Simulation summary

r2SCAN+rVV10 predicts that amorphous Sn15Se85 (remark: a learned potential made the glass) has a site-averaged Se Born charge of -0.50 e and a site-averaged Sn Born charge of 2.82 e.
r2SCAN+rVV10 predicts that amorphous Si77Y18Ca5 oxynitride with 43% N (remark: a learned potential made the glass) has a site-averaged Ca Born charge of 2.49 e, a site-averaged N Born charge of -2.29 e, a site-averaged O Born charge of -1.97 e, a site-averaged Si Born charge of 3.18 e and a site-averaged Y Born charge of 3.62 e.
r2SCAN+rVV10 gives amorphous 77.2ZnO–17In2O3–5.8SiO2 (mol%) (remark: a learned potential made the glass) a site-averaged In Born charge of 3.17 e, a site-averaged O Born charge of -2.06 e, a site-averaged Si Born charge of 3.22 e and a site-averaged Zn Born charge of 2.10 e.
r2SCAN+rVV10 predicts that amorphous Al56Hf44 oxynitride with 5% N (remark: a learned potential made the glass) has a site-averaged Al Born charge of 2.90 e, a site-averaged Hf Born charge of 4.66 e, a site-averaged N Born charge of -2.70 e and a site-averaged O Born charge of -2.17 e.
r2SCAN+rVV10 predicts that amorphous Ge25Sb20Se55 (remark: a learned potential made the glass) has a site-averaged Ge Born charge of 2.21 e, a site-averaged Sb Born charge of 2.29 e and a site-averaged Se Born charge of -1.80 e.
r2SCAN+rVV10 gives amorphous 38.9Ta2O5–34.7WO3–26.4GeO2 (mol%) (remark: a learned potential made the glass) a site-averaged Ge Born charge of 4.03 e, a site-averaged O Born charge of -2.22 e, a site-averaged Ta Born charge of 6.27 e and a site-averaged W Born charge of 5.50 e.
r2SCAN+rVV10 gives amorphous As30Ge20Sb20Te30 (remark: a learned potential made the glass) a site-averaged As Born charge of -0.50 e, a site-averaged Ge Born charge of 1.66 e, a site-averaged Sb Born charge of 1.84 e and a site-averaged Te Born charge of -1.83 e.
r2SCAN+rVV10 gives amorphous Zr0.53Hf0.32Si0.15O1.042N0.639 (remark: a learned potential made the glass) a site-averaged Hf Born charge of 4.85 e, a site-averaged N Born charge of -3.18 e, a site-averaged O Born charge of -2.62 e, a site-averaged Si Born charge of 3.46 e and a site-averaged Zr Born charge of 5.04 e.
r2SCAN+rVV10 gives amorphous Si0.66B0.34O0.563N0.845 (remark: a learned potential made the glass) a site-averaged B Born charge of 2.11 e, a site-averaged N Born charge of -2.13 e, a site-averaged O Born charge of -1.83 e and a site-averaged Si Born charge of 3.20 e.
r2SCAN+rVV10 predicts that amorphous Al0.6Hf0.28Si0.12O1.035N0.443 (remark: a learned potential made the glass) has a site-averaged Al Born charge of 2.82 e, a site-averaged Hf Born charge of 4.48 e, a site-averaged N Born charge of -2.52 e, a site-averaged O Born charge of -2.13 e and a site-averaged Si Born charge of 3.20 e.
r2SCAN+rVV10 predicts that amorphous 60Al2O3–40B2O3 (mol%) (remark: a learned potential made the glass) has a site-averaged Al Born charge of 2.77 e, a site-averaged B Born charge of 2.19 e and a site-averaged O Born charge of -1.69 e.
r2SCAN+rVV10 gives amorphous 54.8TiO2–37.6SiO2–7.5Ta2O5 (mol%) (remark: a learned potential made the glass) a site-averaged O Born charge of -2.21 e, a site-averaged Si Born charge of 3.86 e, a site-averaged Ta Born charge of 6.11 e and a site-averaged Ti Born charge of 4.53 e.